biaxially strained (−3.0%) clean Si(001)-(2×1), reaction Ga (second layer) + Si (top layer) → Ga (top layer) + Si (second layer) (direct exchange between the top two layers; the two bonded atoms swap places directly, with no adatom or vacancy to help), 2.22 nm² cell | transition-state theory on HSE06-D3(BJ)//r2SCAN+rVV10 (remark: not checked against measurements; its electronic state is in doubt; the reference surface relaxed to a lower form) | log10(k/s⁻¹) at 400 °C: 5.7 | log10(k/s⁻¹) at 600 °C: 7.5 | log10(k/s⁻¹) at 800 °C: 8.6 | log10(k/s⁻¹) at 1000 °C: 9.3
w-Ga0.67Sc0.33N(0001) capacitor (Cu(111) electrodes, shorted, V = 0), 8 cation planes thick, ordered alloy with zigzag chains of the rarer cation, fcc Cu strained to fit the film, abrupt single-domain model | PBEsol with a finer k-mesh on r2SCAN+rVV10 geometries (remark: the same calculation in r2SCAN+rVV10 missed its lab check; includes any change in the interface's bonding) | n-type Schottky barrier for P away from the electrode relative to P toward it: -0.02 eV
hexagonal 4H-SiC(11-20), initially bare, with Cl adsorbed at 18.6 per nm², removal of one surface atom as CCl4(g), 1.07 nm² cell | r2SCAN+rVV10 (remark: not checked against measurements; a rebuilt layer, which a real surface needn't reach; an upper bound) | removal energy at the easiest site found, with any ligands taken from the surface: 4.93 eV
Mo_i in amorphous HfSiO4, charge 0, mean over cells | r²SCAN (remark: a learned potential made the glass; an electronic state is unsure; charge or spin leaves the guest in some cells) | saddle-point strain energy of the amorphous network during migration: 1.78 eV
Cs adatom on free-standing 1L 1H-MoSe2 with a V_Mo + 3V_Se defect complex of adjacent sites, cut from the upper face, at the transition state for passing through | r2SCAN+rVV10 | E_def of the sheet: 2.68 eV
clean GaN(0001)-2×2 with Ga adatoms, reaction B(C2H5)3(g) → B(C2H5)2* + C2H5* (dissociative adsorption; B(C2H5)2 goes to the Ga adatom and C2H5 to the Ga rest atom) at an adatom and the nearest rest atom (bare Ga and bare Ga), 1.05 nm² cell | ωB97M-V//r2SCAN+rVV10 (remark: r2SCAN+rVV10 missed its lab check on barriers) | ΔE‡ (from the adsorbed state): 0.78 eV | apparent barrier referenced to separated reactants: -0.25 eV | activation energy of the reverse reaction: 0.51 eV | overall energy barrier (largest rise from any state to a later one): 0.78 eV
monoclinic gallium oxide, vacancy–Hf defect pair (Vac_{Ga}–Hf_{Ga}), on the Ga site with 4 O neighbours at a mean 1.84 Å and the Ga site with 4 O neighbours at a mean 1.84 Å, net spin 1 μB at charge -1 and 0 μB at charge -2, in a metastable form at charge -1 | DD-r2SCAN (remark: it has rearranged away from the named sites; one charge is never the lowest (negative U); the host also self-traps holes; from an extrapolated curve; such barriers missed their lab check, and real ones can be far lower) | classical barrier for hole capture at charge state -2 (configuration-coordinate diagram): 0.20 eV
polar orthorhombic hafnium oxide in Pca2_1, Sc-on-Hf substitution (Sc_{Hf}), net spin 2 μB at charge +1 and 1 μB at charge 0 | HSE06 (remark: the same atoms are lower as another defect; the host itself traps this carrier about as well) | trap level E_t − E_v (+/0): 0.52 eV | trap depth E_c − E_t (+/0): 5.57 eV